Computed values

According to ωB97M-V//r2SCAN+rVV10, XeF₂ adsorbate on a bare m-HfO₂(001) slab (non-dissociative adsorption, θ = 0.95 nm⁻²) (remark: not checked against measurements; the surface is metastable, as it has a lower form; at best metastable, as a reacted form is lower in r2SCAN+rVV10) has an adsorption energy (negative if bound) of -0.96 eV.
According to r2SCAN with half a core hole, an O atom (of a hydroxyl; neighbours Ga at 1.92 Å (which has 4 O), Zn at 2.17 Å (4 O), In at 2.19 Å (6 O); H at 0.989 Å; 0.99 Å from the defect) at interstitial H (charge +1; as a hydroxyl; nearest metals Ga at 2.4 Å, Zn at 2.6 Å, Ga at 2.6 Å, In at 2.7 Å and In at 2.7 Å) in amorphous phase of InGaZnO₄ (270 K/ps quench) (broadening width 1 eV, energies corrected to reproduce the experimental peak in ZnO) (remark: such values missed their lab check; a learned potential made the glass) has a rising-edge energy at 0.25 Mb in the O K-edge absorption spectrum of 534.09 eV, an absorption-weighted mean photon energy ⟨E⟩ at the O K edge from 528 to 548 eV of 540.62 eV, an O K-edge NEXAFS peak position (1st of 3) of 536.8 eV, an absorption peak position E_peak at the O K edge (peak 2 of 3) of 540.7 eV and an E_peak (O K-edge absorption, peak 3 of 3) of 545.6 eV.
At the r²SCAN level, Au migration by the vacancy mechanism in RhAl (Pm-3m) (on Al's site, paired with a vacancy of Al) (remark: not checked against measurements) shows an E_b(solute–vacancy), with E_b > 0 for attraction of -0.11 eV.
At the optB88-vdW//rev-vdW-DF2 level, SiH₄* on Ir(211) at an acac precoverage of 1.6 nm⁻² (1.82 nm² cell, acac: acetylacetonate) (remark: the same calculation in rev-vdW-DF2 missed its lab check on clean surfaces; the layer rearranges into a lower form than its reference; it may split as it lands; the search may have missed a lower arrangement of the layer) shows an adsorption energy E_ads (negative = bound) of -0.32 eV.
At the HSE level, near-interface oxygen vacancy in a-ZrO₂/a-SiO₂ (1.2 Å from interface 1 on the amorphous ZrO₂ side) (remark: one site in one model; shallow levels aren't counted; the defect moves or rebonds away from this site; a lower structure may be missing) shows a preferred charge state for a Fermi level at the valence band top of amorphous ZrO₂ of 2 e and a stable charge q with the Fermi energy at the amorphous ZrO₂ conduction-band edge of 0.00 e.
At the rev-vdW-DF2//r2SCAN+rVV10 level, the reaction H2O(g) → O(surface) + H2(g) on (100) surface of Si₀.₅Ge₀.₅, reconstructed p(2×2) with buckled dimers and initially bare, after adsorbing 1.6 O per square nanometre (simulation cell with a 1.23 nm² cross-section parallel to the surface) (remark: r2SCAN+rVV10 missed its lab check on metals; a rebuilt layer, which a real surface needn't reach; one random arrangement of the alloy) shows a mean reaction energy between zero coverage and this coverage of -1.27 eV.
At the r2SCAN+rVV10//rev-vdW-DF2 level, RuCp adsorbed on Al-terminated RuAl(100) precovered with 7.4 Al per nm² (1.07 nm² of surface per periodic cell) (remark: the same calculation in rev-vdW-DF2 missed its lab check on clean surfaces) shows an E_f [reference phases: Ru(s), CH₄(g), H₂(g)] of 3.97 eV and an adsorption energy relative to that on the clean surface (positive = destabilized) of -1.63 eV.
According to HSE, a vacant O site with 2 N occupying 2 adjacent O sites, near the amorphous Al₂O₃/amorphous SiO₂ interface (0.6 Å from interface 1 on the amorphous Al₂O₃ side) (remark: one site in one model; a metastable level; the glass itself may hold the carrier; a nearby site is lower; a lower state of another sort isn't counted; includes a wider rearrangement of the stack; this method missed its lab check) has a +1/0 trap level above the valence band edge of amorphous Al₂O₃ of 0.55 eV.
According to GGA-PBEsol, arsenic at the coincidence-lattice interface between the (001) faces of Mo and TiN (interfacial solute density of one atom per 0.79 nm², 8:9 surface cells in coincidence at 45°, TiN side strained by -0.7% and -0.7%) (remark: the same calculation in r2SCAN missed its lab check; an idealized interface, with no sites tried inside the TiN) has a Rice-Wang strengthening energy per solute atom (positive = strengthening, negative = embrittling), solute remaining on the Mo surface of -1.31 eV.
At the HISS level, a near-interfacial B atom occupying one C site in a stack of SiO₂ on the polar planes of 4H-SiC (4H-SiC(0001) Si-face/SiO₂, interface no. 1, 6.4 Å on the semiconductor side) (remark: one site in one model; shallow levels aren't counted) shows an equilibrium charge state for E_F = E_VBM of 4H-SiC of 1 e and an equilibrium charge state at E_F = E_C in 4H-SiC of -1 e.
According to HSE06 ΔSCF on r2SCAN+rVV10 geometries, an Al atom (in AlCl2; bonded to 2 Cl, and to 2 O of the surface) of the adsorbed product of the step O-H* + AlCl3 → O-AlCl2* + HCl on hexagonal La₂O₃(0001) hydroxylated to 10.0 OH groups/nm² (at a coverage of 0.83/nm²) (remark: not checked against measurements; one of several forms of this termination; the surface is metastable, as it has a lower form; the product may have lower forms; a little less sure, as it converged slowly) has an E_B(Al 2p3/2) − E_B(Al 2p3/2 of Al bonded to 3 Cl in gas-phase AlCl₃) of -4.83 eV.
According to HSE06 on r2SCAN geometries, a Ga atom (bonded to 4 O; 3.24 Å from the defect) at an O vacancy (charge 0; the missing O was bonded to 1 In, 1 Ga and 1 Zn; nearest metals Zn at 1.6 Å, Ga at 1.6 Å, In at 2.2 Å, Ga at 3.2 Å and Ga at 3.7 Å) in amorphous oxide with a metal composition of In:Ga:Zn = 3:2:1 (remark: such values missed their lab check; a learned potential made the glass; the sign means little, as η is near 1) has a ⁷¹Ga quadrupole coupling C_Q (eQV_zz/h) of 20.7 MHz.
At the r²SCAN level, yttrium on the zirconium site paired with silicon on the zirconium site in monoclinic ZrO₂ (charge -1, C1 symmetry, local vibrational mode: the 3rd highest of 3, mainly a stretch of O-Si) (remark: its lab check passed, but had no case like this; may lie within the host's longitudinal optical band) shows a ²⁸Si→³⁰Si isotope shift of the harmonic frequency for the defect's Si atom of -6.1 cm⁻¹ and a Δω_harm (¹⁶O → ¹⁸O at an O site 1.66 Å from the defect Si) of -29.2 cm⁻¹.
At the RPBE//rev-vdW-DF2 level, the reaction AlCpI* → Al(Cp)* + I* on Al-terminated D023-ZrAl3(110) shows an activation energy from the adsorbed reactant of 0.00 eV.
According to HISS, B on Si's site next to C on Si's site in beta-Si3N4 (P63/m) (net spin 1 μB at charge 0 and 0 μB at charge -1, in a metastable form at charge -1) (remark: the pair isn't bound at some charges; from an extrapolated curve; such barriers missed their lab check, and real ones can be far lower) has a classical hole-capture energy barrier from the crossing of the configuration-coordinate curves, initial charge -1 of 0.43 eV.
According to PBEsol (partly with r2SCAN force constants) + T-matrix and Boltzmann transport, aluminum at an interstitial site in 4H-SiC (4H polytype, +1 charge state, defect concentration 1×10²⁰ cm⁻³, free-carrier scattering neglected, directionally averaged) (remark: the same calculation in r2SCAN missed its lab check on dopants that give free carriers; the defect's scattering is probably a little low; from a small supercell, whose images affect the defect strongly) has a lattice thermal conductivity at 300 K with defect scattering from force-constant changes only (defect mass neglected) of 190 W/m·K.
According to r²SCAN, polar orthorhombic (Pca21) ZrO2 with La on 3.12% of the cation sites, Sc on 3.12% of the cation sites and compensating vacancies on 1.56% of the O sites (stress-free, one quasi-random Zr30LaScO63 cell, uniform polarization reversal with oxygen crossing the cation planes, through Pbcm) (remark: the same calculation in r2SCAN+rVV10 missed its lab check; real films switch at far lower fields) has an intrinsic coercive field from the maximum slope of the switching path, forward of 14.8 MV/cm and an intrinsic switching field from the maximum slope of the energy path, backward of 14.8 MV/cm.
At the r²SCAN level, an O atom (bonded to 2 Ga and 1 Zn; 3.13 Å from the defect) at an O vacancy (charge +2; the missing O was bonded to 2 In and 1 Ga; nearest metals Ga at 2.4 Å, In at 2.4 Å, In at 2.4 Å, Zn at 3.0 Å and In at 3.6 Å) in amorphous oxide with a metal composition of In:Ga:Zn = 1:2:1 (remark: not checked against measurements; a learned potential made the glass; without the cell's charged background, about 0.2 eV higher per unit of positive charge; with the core hole its sign may differ) shows an initial-state contribution to the O 1s binding energy shift from the average over O atoms in the defect-free film of 0.45 eV and an initial-state O 1s core-level shift (CLS) from the same atom's binding energy in the pristine structure of 0.75 eV.
According to ωB97X-D3(BJ), the product complex of the gas-phase ligand exchange AlH(CH3)2 + Al(N(CH3)2)3 → Al(N(CH3)2)(CH3)2 + AlH(N(CH3)2)2 (multiplicity: singlet) has an Al–H separation for the bond that undergoes scission in the reaction of 3.93 Å, an Al-H MBO (bond broken on reaction) of 0.00, an Al–N separation for the bond that undergoes scission in the reaction of 1.96 Å, an Al-N MBO (bond broken on reaction) of 0.64, an aluminum–nitrogen distance for the bond that the reaction forms of 1.96 Å and a Mayer bond order of the Al–N bond formed in the reaction of 0.62.
According to RPBE, an ordered alloy with Sn on 1 of 16 Ru sites in Ru (P63/mmc) (neutral Ru15Sn cell of symmetry P-6m2) has an average lattice parameter a referred to the host unit cell of 2.758 Å and a c_avg (host-cell basis) of 4.366 Å.
At the r2SCAN molecular dynamics level, one impact of a neutral 5 eV Cl atom on unsupported monolayer h-BN (at normal incidence, aimed 0.1 Å from the highest B, flight line 0.10 Å from B and 1.38 Å from N, both in the top level, 0 K slab, depth below the top host atom, with heights above it negative) (remark: one trajectory, not a mean) shows a slab kinetic energy at 1.3 fs of 0.00 eV, a slab kinetic energy at 13.1 fs of 0.01 eV, a slab kinetic energy at 24.9 fs of 0.02 eV, a slab kinetic energy at 39.2 fs of 0.68 eV, a slab kinetic energy at 41.2 fs of 1.13 eV and a slab kinetic energy at 81.5 fs of 2.17 eV.
According to LAK on r2SCAN geometries, an O atom (neighbours Ga at 1.87 Å (which has 4 O), Ga at 1.90 Å (5 O), Ga at 1.96 Å (4 O); 2.37 Å from the defect) at interstitial H (charge -1; as H on metal; nearest metals Ga at 1.7 Å, Ga at 1.9 Å, Ga at 2.8 Å, Ga at 3.2 Å and Ga at 3.3 Å) in a-Ga₂O₃ (remark: such values missed their lab check; a learned potential made the glass; usually not the lowest form at this charge) has a C_Q(¹⁷O) of 4.06 MHz and an asymmetry parameter of the nuclear quadrupole interaction of 0.45.
At the r2SCAN on PBEsol geometries level, Co randomly substituted for Cu in tetragonal CuAl₂ (No. 140) (concentration 36% on the copper sublattice, 11.9 per 100 sites overall) shows an approx. Cu share of PDOS(E_F) of 22 %, an approx. Al share of PDOS(E_F) of 30 % and an approx. Co share of PDOS(E_F) of 48 %.
According to r2SCAN on HSE06 geometries, hydrogen at an interstitial site paired with a tin substitutional in Ge (at the measured lattice, charge 0, spin 1/2, about C3v symmetry, nucleus: H with 1 Ge at 1.64 Å, part of the defect, 4.48 Å from the atom with the most spin) (remark: this charge is never the stable one; sensitive to the k-mesh) has a ¹H Fermi contact coupling of 324 MHz, a ¹H dipolar hyperfine coupling T (A∥ = a_iso + 2T) of -0.41 MHz and a N↑ − N↓ in the atom's Voronoi cell of 0.152 electrons.
At the r²SCAN level, a Ga atom (bonded to 4 O and 1 H; to 4 O without the defect; 1.99 Å from the defect) at an O vacancy holding one H (charge +1; as H on metal; the missing O was bonded to 2 Ga and 1 Zn; nearest metals Ga at 1.6 Å, Zn at 2.4 Å, Ga at 2.4 Å, Ga at 3.1 Å and Ga at 3.1 Å) in amorphous Ga-Zn oxide (Ga:Zn = 2:1) (remark: not checked against measurements; a learned potential made the glass; without the cell's charged background, about 0.2 eV higher per unit of positive charge; with the core hole its sign may differ) shows an initial-state contribution to the Ga 1s binding energy shift from the average over Ga atoms in the defect-free film of 0.10 eV and an initial-state Ga 1s core-level shift (CLS) from the same atom's binding energy in the pristine structure of 0.42 eV.
At the r²SCAN level, interstitial H near the interfaces of the HfO₂/SiO₂/Si(001) structure (4.8 Å on the HfO₂ side of interface 2, the first interface of SiO₂ with HfO₂, bonds to 1 O (q = +1), to 3 Hf (q = -1)) (remark: one site in one model; the H stays a proton, with its electrons on the stack's own atoms; the same calculation in HSE06 missed its lab check) shows an effective Hubbard correlation energy U of the defect at charge 0 of -2.61 eV.
According to r2SCAN+rVV10, the etch step (*CH2)Si(CH3)3 + H2O(g) → *CH3 + Si(CH3)3(OH)(g) (H2O breaking the last Si-C back bond) on α-cristobalite SiO₂(101) at a single-silanol coverage of 4.9 groups/nm² (computational cell spanning 1.63 nm² in the surface plane) has a position of the slab's highest filled level prior to reaction, with the vacuum level set to zero of -7.14 eV, an E_LUMO − E_vac of the slab before reaction of -1.37 eV and a difference in outward supercell dipole between the transition state and the starting surface (TS minus surface) of 0.49 e Å.
According to HSE06 on r2SCAN+rVV10 geometries, ruthenium-doped 2H-WSe₂ (P63/mmc) at a doping level of 6.7×10²⁰ atoms/cm³ (4.17% W-site substitution) (no SOC, bulk layered, periodic neutral dopants at the undoped r2SCAN+rVV10 lattice constants, mm2 site) (remark: not checked against measurements; another form is close in energy, and other methods may prefer it) has a change in energy with doping of the lowest level arising from valence band edge splitting of -0.119 eV, a spectral weight of the lowest VBM-derived level of 77 %, a doping shift ΔE_v of the second-lowest-energy component of the split VB edge of 0.276 eV and a spectral weight (SW) of the second lowest of the levels split from the top of the valence band of 16 %.
According to DD-PBE0, interstitial O in non-crystalline In-Ga oxide of metal ratio In:Ga = 1:2 (E_F at the CBM, referenced to ½O₂) (remark: a learned potential made the glass; not checked against measurements, and a related check on crystals missed) has a site-to-site standard deviation of the formation energy in charge state -2 of 0.30 eV.
According to transition-state theory on HSE06-D3(BJ)//r2SCAN+rVV10, the reaction SiCl4 → SiCl3* + Cl* (dissociative adsorption) on bare α-Al2O3(0001) (calculated in a cell of 1.37 square nanometers) (remark: r2SCAN+rVV10 missed its lab check on barriers) has a log_10 r for barrier crossing from the gas phase (r in s⁻¹ per unoccupied site, p = 1 Torr, T = 100 °C) of 1.9, a log_10 r for barrier crossing from the gas phase (r in s⁻¹ per unoccupied site, p = 1 Torr, T = 200 °C) of 1.8, a log_10 r for barrier crossing from the gas phase (r in s⁻¹ per unoccupied site, p = 1 Torr, T = 300 °C) of 1.7, a log_10 r for barrier crossing from the gas phase (r in s⁻¹ per unoccupied site, p = 1 Torr, T = 400 °C) of 1.6, a log10(k_f/s⁻¹) at 100 °C starting from the adsorbed pre-reaction complex of 2.0 and a log10(k_f/s⁻¹) at 200 °C starting from the adsorbed pre-reaction complex of 4.1.
According to r2SCAN+rVV10, a parallel bilayer of MgBr2 on ZrSe2 with its upper layer shifted 5/6 of the cell's long diagonal from AbC CaB stacking (sites lettered from the bottom, anions in capitals, strained to a common lattice, AbC AbC is at 1/3) (remark: not checked against measurements) has a relative energy with respect to AbC AbC stacking of 41.61 meV per unit cell, a vdW gap d_vdW (atomic plane to atomic plane) of 3.594 Å and a potential step (top vacuum minus bottom vacuum) of 98.8 mV.
At the HSE06 on r2SCAN geometries level, a Zn atom (bonded to 3 O; to 4 O without the defect; 1.98 Å from the defect) at an O vacancy holding one H (charge -1; as H on metal; the missing O was bonded to 1 In and 3 Zn; nearest metals In at 1.6 Å, Zn at 2.0 Å, Zn at 2.0 Å, Zn at 2.2 Å and Zn at 3.1 Å) in amorphous oxide with a metal composition of In:Ga:Zn = 2:1:3 (remark: such values missed their lab check; a learned potential made the glass; it may ionize in a larger cell; metals trap two of the electrons, and in HSE06 such forms are almost never as stable as charge +1) shows a zinc-67 quadrupolar coupling C_Q of -11.8 MHz.